First-principles data

r²SCAN predicts that tetragonal FeCeGe3 [No. 107] has an interband contribution to ε_2 at 0.5 eV of 45, an interband contribution to ε_2 at 0.75 eV of 38, an interband contribution to ε_2 at 1 eV of 29, an interband contribution to ε_2 at 1.25 eV of 36, an interband contribution to ε_2 at 1.5 eV of 27 and an interband contribution to ε_2 at 2 eV of 21.

r²SCAN gives rhombohedral UCm6O12 [No. 148] a ΔE_f of -3.6 eV/atom.

r²SCAN predicts that Ca2AuGa [P21/m] has a ρλ product along the least favorable axis of 39.2 ×10⁻¹⁶ Ω m².

r²SCAN predicts that monoclinic Ga2Fe2La2C [No. 12] has a ΔE_f of -0.4 eV/atom.

r²SCAN gives SrLaMg2Co [P4/mmm] a main component V_zz of the EFG tensor at Sr of 0.29 ×10²¹ V/m², a Sr quadrupolar asymmetry parameter η_Q of 0.00, a magnitude of the Sr quadrupole coupling constant of 2.14 MHz, a highest zero-field quadrupole resonance frequency of the Sr nuclei of 0.356 MHz, a main component V_zz of the EFG tensor at La of 5.90 ×10²¹ V/m² and a La quadrupolar asymmetry parameter η_Q of 0.00.

r²SCAN predicts that rhombohedral Sc8Ge3PTe4 [No. 166] has a C_abs/V of a small sphere in water (400–700 nm) of 14 μm²/μm³ and a C_abs/V of a small sphere in water (700–1350 nm) of 4.3 μm²/μm³.

r²SCAN predicts that tetragonal Zn2RuSc [No. 139] has a lightness (L*) of 76, an a* coordinate in CIELAB color space of -2, a yellowness (b*) of -7 and a C* (CIELAB color) of 7.

r2SCAN + SOC predicts that monoclinic C11H17Cl3O4 [No. 4] has a SOC-corrected r2SCAN band gap of 4.34 eV.

r2SCAN+rVV10 predicts that monoclinic La5S6 [No. 12] has a B_0 of 67 GPa.

r²SCAN predicts that tetragonal Zn4Ag2La [No. 139] has a second-order elastic constant C11 of 151 GPa, a second-order elastic constant C12 of 52.8 GPa, a second-order elastic constant C13 of 45.4 GPa, a second-order elastic constant C33 of 174 GPa, a second-order elastic constant C44 of 17.5 GPa and a second-order elastic constant C66 of 28.2 GPa.

r²SCAN gives Y2Pt3CuSn4 [P-4m2] an unscreened plasma energy of the conduction electrons of 5.08 eV, a lowest bare plasma energy over all polarisations of 4.91 eV, a lowest plasmon excitation energy of 13.81 eV, an α_s (opaque sample) of 43 %, a daylight transmittance of a 10 nm film of 32 % and a spectral width of the indefinite-permittivity range of 0.00 eV.

r²SCAN predicts that rhombohedral Zn8AgLa3 [No. 160] has a spectral width of the indefinite-permittivity range of 0.00 eV and a mean ε2 over 800–2500 nm (interband only, no Drude term) of 63.

r²SCAN gives orthorhombic Ni3Mn [No. 47] a C_abs/V of a small sphere in water (400–700 nm) of 14 μm²/μm³ and a C_abs/V of a small sphere in water (700–1350 nm) of 4.7 μm²/μm³.

r²SCAN predicts that triclinic Ag2C2O5 [No. 1] has an electron mass 5° off the [11−1] direction of 0.52 mₑ, an electron mass 12° off the [1−10] direction of 0.54 mₑ and an electron mass 12° off the [101] direction of 0.93 mₑ.

r²SCAN predicts that monoclinic TaLa5N6 [No. 12] has a second-order elastic constant C44 of 75.6 GPa, a second-order elastic constant C55 of 81.0 GPa, a second-order elastic constant C66 of 67.9 GPa, a second-order elastic constant C15 of 6.7 GPa, a second-order elastic constant C25 of -7.3 GPa and a second-order elastic constant C35 of 0.6 GPa.

r²SCAN gives tetragonal Pt2RhMg3 [No. 123] a C_abs/V of a small sphere in water (400–700 nm) of 22 μm²/μm³ and a C_abs/V of a small sphere in water (700–1350 nm) of 3.4 μm²/μm³.

r²SCAN gives hexagonal Al3Cu2IrSc3 [No. 189] a λ_dip (reflectance) of 420 nm and a reflectance at the local minimum of the reflection spectrum of 39 %.

HSE predicts that tetragonal MgAg2SiS4 [No. 82] has a calculated minimum direct energy gap of 3.18 eV and a calculated SOC-corrected band gap of 2.91 eV.

HSE gives triclinic Tl2Al2O9P2 [No. 2] a calculated energy band gap of 5.1 eV.

r2SCAN+U predicts that Sr2SnVO6 [P21/c] has a main component V_zz of the EFG tensor at V of 6.43 ×10²¹ V/m², a V quadrupolar asymmetry parameter η_Q of 0.12, a magnitude of the V quadrupole coupling constant of 8.09 MHz and a highest zero-field quadrupole resonance frequency of the V nuclei of 1.73 MHz.

r2SCAN shifted to the HSE06 gap predicts that monoclinic Nb2Bi5O12 [No. 12] has a calculated absorption threshold measured from the band-gap energy of 0.13 eV, a direct absorption onset at α = 10 μm⁻¹ of 1.75 eV, a direct absorption coefficient at 589 nm of 0.25 per μm and a theoretical maximum power conversion efficiency of a 0.5 μm thick solar cell from direct absorption of 16.2 %.

r2SCAN+rVV10 gives orthorhombic BiY7Se5 [No. 63] a centre of gravity of the occupied Se 4p states with respect to the Fermi energy of -5.11 eV.

r2SCAN+rVV10 gives rhombohedral Pt2Ba4I [No. 166] a DOS at the Fermi level (SOC included) of 0.47 per eV per atom.

r2SCAN+rVV10 gives monoclinic BiAgSr2S4 [No. 10] a conduction-band effective mass along b of 0.19 mₑ, an electron mass 4° off the [101] direction of 0.56 mₑ and an electron mass 5° off the [10−1] direction of 2.5 mₑ.